Calculated properties

hybrid DFT (HSE06) gives the Ca_{Ga}–In_{Ga} complex in gallium nitride (charge +1, spin 1, about Cs symmetry, nucleus: Ga with 4 N at 1.93 to 1.96 Å, 1.96 Å from the atom with the most spin, mean of 2 alike) a ⁶⁹Ga nuclear quadrupole coupling eQV_zz/h of 22.2 MHz, an EFG asymmetry parameter η of 0.16, a spin-up minus spin-down electron count in the atom's Voronoi cell of -0.008 electrons, a s contribution to the site's PAW-sphere spin magnetisation of -0.006 electrons, a local p-channel spin population (PAW-sphere projection) of -0.012 electrons and an integrated d spin density inside the atomic PAW sphere of 0.009 electrons.
DD-PBE0 on HSE06 geometries predicts that the Si_{Ga}–Zn_{Ga} complex in beta-gallium(III) oxide (charge +1, spin 1/2, on the Ga site with 4 O at a mean 1.84 Å and the Ga site with 4 O at a mean 1.84 Å, about C1 symmetry, nucleus: Ga with 4 O at 1.82 to 1.87 Å, 3.26 Å from the atom with the most spin) (remark: the sign means little, as η is near 1) has a ⁶⁹Ga nuclear quadrupole coupling eQV_zz/h of 19.5 MHz.